Simulation summary

## Ge4LaSr (space group P6/mmm, no. 191), (2+2) SL
LDA results
N(E) within ~0.4 eV of E_F: 0.497 states/eV per atom

## Sc2TaNbO8 (space group Pmmm), 1 + 1 superlattice
PBE results
reciprocal of the direction-averaged inverse hole effective mass: 2.209 m₀

## GeSi3Ta2TiZr (space group Pm, no. 6), (1+1) SL
rev-vdW-DF2 results
remark: doubtful: it includes the strain energy of another functional's geometry
formation energy from the elements: -0.36 eV atom⁻¹

## BaSrZnMoO6 (space group R-3m), 2 + 2 superlattice
revPBE results
remark: doubtful: it includes the strain energy of another functional's geometry
formation energy from the elements: -2.09 eV atom⁻¹

## Br2Fe, sheet, parallel-stacked bilayer with Br directly above non-interfacial Br
LDA results
N(E) within ~0.2 eV of E_F: 1.082 states/eV per atom
spin polarization ratio near the Fermi energy: -100 %
largest local magnetic moment (spin contribution): 3.441 Bohr magnetons

## SSeW, sheet, parallel-stacked bilayer with S in the hollow position
PBE results
remark: doubtful
valence band maximum below the vacuum level: 4.19 eV

## PdNiTe2Se2 (space group P2/m), 1 + 1 superlattice
PBEsol results
volume per atom: 20.9 A^3/atom

## KNb2O6Rb (space group Pma2, no. 28), (2+2) SL
HSE06@PBE results
calculated E_g: 3.60 eV